First-principles data

formula & system & theory & remark & result \\
\hline
bare tungsten(110) & reaction HfCp2Cl2 → C10H9Cl2Hf* + H* (by C-H scission; HfCp2Cl2 = dichlorobis(cyclopentadienyl)hafnium) at a full inhibitor layer of acetic acid (bound by AcOH → C2H3O2* + ½ H2; 7.4 per nm²), less one molecule per cell,, 1.48 nm² cell & optB88-vdW//r²SCAN+rVV10 & not checked against measurements; from a constrained structure, not a true saddle & transition-state energy relative to the separated reactants 3.99 eV; activation energy from the adsorbed state 4.55 eV; shift of the transition-state energy by the inhibitor, inhibited less uninhibited surface, each at its best site 5.53 eV \\
bare copper(111) & reaction HfCl4 → HfCl3* + Cl* at a full inhibitor layer of ethanol (bound by EtOH → C2H5O* + ½ H2; 4.7 per nm²), less one molecule per cell,, 1.48 nm² cell & r²SCAN+rVV10 & not checked against measurements; the inhibitors move aside, over an unknown barrier & transition-state energy relative to the separated reactants -2.12 eV; shift of the transition-state energy by the inhibitor, inhibited less uninhibited surface, each at its best site -1.01 eV; energy change of reaction from isolated reactants to adsorbed products -2.28 eV \\
methylated amorphous SiO2 (a model of SiOCH), with 2.8 Si-CH3 and 1.4 OH per nm² & reaction O-H* + benzaldehyde → O-(benzaldehyde·H)*, 1.45 nm² cell & HSE06-D3(BJ)//r²SCAN+rVV10 & r2SCAN+rVV10 missed its lab check on barriers; one patch of a glass that a learned potential made; the slab may have a lower form & transition-state energy relative to the separated reactants 0.74 eV \\
amorphous Al2O3 with 7.2 OH per nm² & reaction O-H* + MoO2Cl2 → O-MoO2Cl* + HCl at a full inhibitor layer of butylphosphonic acid (bound by BuPO3H2 + OH* → PC4H10O3* + H2O; 5.4 per nm²), less one molecule per cell,, 1.11 nm² cell & r²SCAN+rVV10 & not checked against measurements; a higher saddle may lie on the way; one patch of a glass that a learned potential made; the reference layer relaxed to a lower form; the slab has a lower form & transition-state energy relative to the separated reactants -0.27 eV; activation energy from the adsorbed state 0.94 eV \\
vitreous CaMgSi$_2$O$_6$ & reaction Ca-O + H2O → Ca-OH + H-O of one molecule with one Ca-O bond, at one 2.36 Å bond picked as typical, with the attacked Ca bonded to 6 O, and the leaving O to 1 Si, 1 Mg and 1 Ca at angles of 104° and 129° to the bond & r²SCAN on r²SCAN+rVV10 geometries & barely checked against measurements; a learned potential made the glass; other bonds change too; probably about 0.2 eV too low, to judge by coupled cluster on molecules; the search is unsure in glasses with a metal; the attacked bond doesn't fully break & energy of the transition state with respect to the separated reactants (free molecule and glass) 1.17 eV; activation barrier ΔE‡ referenced to the molecule's most stable precursor state at the bond 1.99 eV \\
bare TiN(100) & reaction HfCl4 → HfCl3* + Cl* at a full inhibitor layer of trimethoxy(propyl)silane (bound by Si(nPr)(OMe)3 → SiC5H13O2* + CH3O*; 1.7 per nm²), 1.78 nm² cell & r²SCAN+rVV10 & not checked against measurements; from a constrained structure, not a true saddle & transition-state energy relative to the separated reactants -1.79 eV; shift of the transition-state energy by the inhibitor, inhibited less uninhibited surface, each at its best site 0.26 eV \\
a-SiBCN containing 8 at.% H (Si$_{28}$B$_{24}$N$_{54}$C$_8$H$_{10}$ cell) & reaction B-C + NH3 → B-NH2 + H-C of one molecule with one B-C bond, at one 1.72 Å bond picked for a low transition state, with the attacked B bonded to 1 N and 2 C, and the leaving C to 4 B at angles of 87°, 109° and 119° to the bond & rev-vdW-DF2 on r²SCAN+rVV10 geometries & barely checked against measurements; the glass is a bond-switching model; this glass's gap and easiest reactions may be those of defects; probably about 0.2 eV too low, to judge by coupled cluster on molecules & energy of the transition state with respect to the separated reactants (free molecule and glass) 0.04 eV; activation barrier ΔE‡ referenced to the molecule's most stable precursor state at the bond 1.24 eV \\
amorphous TiO2 with 4.1 OH per nm² & reaction O-H* + Ru(tmm)(CO)3 → O-Ru(CO)3(tmm·H)* (Ru(tmm)(CO)3 = tricarbonyl(trimethylenemethane)ruthenium) at a full inhibitor layer of (dimethylamino)trimethylsilane (bound by SiMe3(NMe2) + H* → SiC3H9* + C2H7N; 3.4 per nm²), less one molecule per cell,, 1.46 nm² cell & optB88-vdW//r²SCAN+rVV10 & not checked against measurements; one patch of a glass that a learned potential made & transition-state energy relative to the separated reactants -0.08 eV; activation energy from the adsorbed state 0.68 eV; shift of the transition-state energy by the inhibitor, inhibited less uninhibited surface, each at its best site -0.18 eV; energy change of reaction from isolated reactants to adsorbed products -1.04 eV \\
model native oxide of Cu: Cu$_2$O(100), bridging OH coverage 5.6 per nm² & reaction O-H* + HfCl4 → O-HfCl3* + HCl at a full inhibitor layer of (dimethylamino)trimethylsilane (bound by SiMe3(NMe2) + H* → SiC3H9* + C2H7N; 2.8 per nm²), less one molecule per cell,, 1.43 nm² cell & r²SCAN+rVV10 & not checked against measurements & transition-state energy relative to the separated reactants -0.78 eV; activation energy from the adsorbed state 0.94 eV; shift of the transition-state energy by the inhibitor, inhibited less uninhibited surface, each at its best site 0.14 eV; energy change of reaction from isolated reactants to adsorbed products -0.87 eV; net reaction energy with reactants and products at infinite separation -0.68 eV \\
bare Ru(0001) & reaction SiH2(NEt2)2 → C8H21N2Si* + H* (by C-H scission; SiH2(NEt2)2 = bis(diethylamino)silane) at a full inhibitor layer of (dimethylamino)trimethylsilane (bound by SiMe3(NMe2) → SiC5H14N* + ½ H2; 1.9 per nm²), 1.57 nm² cell & r²SCAN+rVV10 & not checked against measurements; an unconfirmed saddle; the inhibitors move aside, over an unknown barrier & transition-state energy relative to the separated reactants 0.23 eV; activation energy from the adsorbed state 0.77 eV; shift of the transition-state energy by the inhibitor, inhibited less uninhibited surface, each at its best site 3.90 eV \\
amorphous SiOCN with 11% H (modelled as Si40O40N18C10H14) & reaction Si-O + H2 → Si-H + H-O of one molecule with one Si-O bond, at one 1.63 Å bond picked as typical, with the attacked Si bonded to 3 O and 1 C, and the leaving O to 2 Si at an angle of 160° to the bond & PBE0-D3(BJ) on r²SCAN+rVV10 geometries & barely checked against measurements; the glass is a bond-switching model; probably about 0.2 eV too low, to judge by coupled cluster on molecules & energy of the transition state with respect to the separated reactants (free molecule and glass) 2.76 eV; activation barrier ΔE‡ referenced to the molecule's most stable precursor state at the bond 2.58 eV \\
organosilicate glass (SiCOH) with two methyl groups to three Si (modelled as Si27C18O45H54) & reaction Si-O + NH3 → Si-NH2 + H-O of one molecule with one Si-O bond, at one 1.63 Å bond picked for a low product, with the attacked Si bonded to 3 O and 1 C, and the leaving O to 2 Si at an angle of 138° to the bond & r²SCAN+rVV10 & barely checked against measurements; the glass is a bond-switching model; probably about 0.2 eV too low, to judge by coupled cluster on molecules & energy of the transition state with respect to the separated reactants (free molecule and glass) 0.99 eV; activation barrier ΔE‡ referenced to the molecule's most stable precursor state at the bond 0.67 eV \\
clean (001) surface of C54-TiSi$_2$ & reaction MoCl5 → MoCl4* + Cl* at a full inhibitor layer of acetic acid (bound by AcOH → C2H3O2* + H*; 3.2 per nm²), less one molecule per cell,, 1.57 nm² cell & optB88-vdW//r²SCAN+rVV10 & not checked against measurements; the slab has a lower form & transition-state energy relative to the separated reactants -4.13 eV; shift of the transition-state energy by the inhibitor, inhibited less uninhibited surface, each at its best site 2.67 eV; energy change of reaction from isolated reactants to adsorbed products -4.73 eV \\
amorphous HfO$_2$ surface with an OH density of 6.7 nm⁻² & reaction O-H* + HfCl4 → O-HfCl3* + HCl at a full inhibitor layer of aniline (bound by aniline + OH* → C6H6N* + H2O; 4.2 per nm²), less one molecule per cell,, 1.19 nm² cell & rev-vdW-DF2//r²SCAN+rVV10 & not checked against measurements; from a constrained structure, not a true saddle; one patch of a glass that a learned potential made; the top may be a constrained point on the way into the layer & transition-state energy relative to the separated reactants -0.23 eV; shift of the transition-state energy by the inhibitor, inhibited less uninhibited surface, each at its best site 1.08 eV \\
wurtzite-type CoO(0001) surface with a bridging OH coverage of 5.7 nm⁻² (model of the native oxide of Co) & reaction HfCl4 → HfCl3* + Cl* at a full inhibitor layer of butanethiol (bound by BuSH + OH* → C4H9S* + H2O; 5.7 per nm²), 1.40 nm² cell & r²SCAN+rVV10 & not checked against measurements; a structure isn't fully relaxed; from a constrained structure, not a true saddle & transition-state energy relative to the separated reactants 2.78 eV; activation energy from the adsorbed state 3.10 eV; shift of the transition-state energy by the inhibitor, inhibited less uninhibited surface, each at its best site 5.54 eV \\
amorphous Si3N4 with 4.3 NH2 and 4.3 NH per nm² & reaction N-H* + Ti(NMe2)4 → N-Ti(NMe2)3* + HNMe2 (Ti(NMe2)4 = tetrakis(dimethylamido)titanium) at a full inhibitor layer of acetylacetone (enol) (bound by Hacac + NH2* → C5H7O2* + NH3; 3.4 per nm²), less one molecule per cell,, 1.16 nm² cell & r²SCAN+rVV10 & not checked against measurements; a higher saddle may lie on the way; from a constrained structure, not a true saddle; its edge-sharing tetrahedra may be unusually reactive; one patch of a glass that a learned potential made; the slab has a lower form & transition-state energy relative to the separated reactants 1.96 eV; activation energy from the adsorbed state 2.62 eV; shift of the transition-state energy by the inhibitor, inhibited less uninhibited surface, each at its best site 2.36 eV \\
bare Mo(110) & reaction MoCl5 → MoCl4* + Cl* at a full inhibitor layer of 1-octanethiol (bound by OctSH → C8H17S* + ½ H2; 5.9 per nm²), 1.54 nm² cell & r²SCAN+rVV10 & not checked against measurements; the top may be a constrained point on the way into the layer & transition-state energy relative to the separated reactants 1.69 eV \\
a-Si$_2$N$_2$O surface with 1.7 NH$_2$ nm⁻², 3.4 OH nm⁻² and 3.4 NH nm⁻² & reaction N-H* + BCl3 → N-BCl2* + HCl, 1.18 nm² cell & optB88-vdW//r²SCAN+rVV10 & r2SCAN+rVV10 missed its lab check on barriers; its edge-sharing tetrahedra may be unusually reactive; one patch of a glass that a learned potential made; the slab has a lower form & transition-state energy relative to the separated reactants -0.80 eV \\
H-free amorphous silicon oxycarbide with 9 at.% C (Si$_{42}$C$_{10}$O$_{64}$ model) & reaction Si-C + HF → Si-F + H-C of one molecule with one Si-C bond, at one 1.97 Å bond picked for a low transition state, with the attacked Si bonded to 2 O and 2 C, and the leaving C to 4 Si at angles of 84°, 104° and 129° to the bond & r²SCAN on r²SCAN+rVV10 geometries & barely checked against measurements; the glass is a bond-switching model; probably about 0.2 eV too low, to judge by coupled cluster on molecules & energy of the transition state with respect to the separated reactants (free molecule and glass) 0.88 eV; activation barrier ΔE‡ referenced to the molecule's most stable precursor state at the bond 1.29 eV \\
vitreous GeO$_2$ & reaction Ge-O + HF → Ge-F + H-O of one molecule with one Ge-O bond, at one 1.76 Å bond picked for a low transition state, with the attacked Ge bonded to 4 O, and the leaving O to 2 Ge at an angle of 110° to the bond & rev-vdW-DF2 on r²SCAN+rVV10 geometries & barely checked against measurements; a learned potential made the glass; probably about 0.2 eV too low, to judge by coupled cluster on molecules; the attacked bond doesn't fully break & energy of the transition state with respect to the separated reactants (free molecule and glass) 0.05 eV \\
hydrogenated amorphous silicon carbon nitride (SiCN:H) with 21 at.% H (model composition Si$_{46}$N$_{32}$C$_{26}$H$_{28}$) & reaction Si-N + H2O → Si-OH + H-N of one molecule with one Si-N bond, at one 1.79 Å bond picked for a low transition state and for a low product, with the attacked Si bonded to 1 H and 3 N, and the leaving N to 3 Si at angles of 89° and 120° to the bond & rev-vdW-DF2 on r²SCAN+rVV10 geometries & barely checked against measurements; the glass is a bond-switching model; this glass's gap and easiest reactions may be those of defects; probably about 0.2 eV too low, to judge by coupled cluster on molecules; the highest of 2 saddles & energy of the transition state with respect to the separated reactants (free molecule and glass) 0.38 eV; activation barrier ΔE‡ referenced to the molecule's most stable precursor state at the bond 1.03 eV \\
hydroxylated m-ZrO$_2$($\bar{1}$11) slab carrying 4.5 bridging OH per nm² & reaction O-H* + Ru(tmm)(CO)3 → O-Ru(CO)3(tmm·H)* (Ru(tmm)(CO)3 = tricarbonyl(trimethylenemethane)ruthenium) at a full inhibitor layer of trimethoxy(propyl)silane (bound by Si(nPr)(OMe)3 + H* → SiC5H13O2* + CH4O; 2.3 per nm²), less one molecule per cell,, 1.33 nm² cell & HSE06-D3(BJ)//r²SCAN+rVV10 & not checked against measurements; from a constrained structure, not a true saddle; the true top may be higher & transition-state energy relative to the separated reactants 0.06 eV; activation energy from the adsorbed state 1.22 eV; shift of the transition-state energy by the inhibitor, inhibited less uninhibited surface, each at its best site -0.13 eV \\
amorphous WO3 with 4.1 OH per nm² (a model of tungsten's native oxide) & reaction O-[C4H13NSi]* + MoO2Cl2 → O-MoOCl2(O[C4H13NSi])* at a full inhibitor layer of bis(dimethylamino)dimethylsilane (bound by SiMe2(NMe2)2 + 2 H* → SiC4H13N* + C2H7N; 2.0 per nm²), less one molecule per cell,, 1.46 nm² cell & rev-vdW-DF2//r²SCAN+rVV10 & not checked against measurements; one patch of a glass that a learned potential made & transition-state energy relative to the separated reactants 0.60 eV; activation energy from the adsorbed state 1.74 eV; energy change of reaction from isolated reactants to adsorbed products -0.08 eV \\
organosilicate glass (SiCOH) with CH3/Si = 1/3 (Si$_{30}$C$_{10}$O$_{55}$H$_{30}$ model) & reaction Si-O + HCl → Si-Cl + H-O of one molecule with one Si-O bond, at one 1.62 Å bond picked for a low transition state, with the attacked Si bonded to 4 O, and the leaving O to 2 Si at an angle of 122° to the bond & r²SCAN+rVV10 & barely checked against measurements; the glass is a bond-switching model; probably about 0.2 eV too low, to judge by coupled cluster on molecules & energy of the transition state with respect to the separated reactants (free molecule and glass) 0.76 eV; activation barrier ΔE‡ referenced to the molecule's most stable precursor state at the bond 1.16 eV \\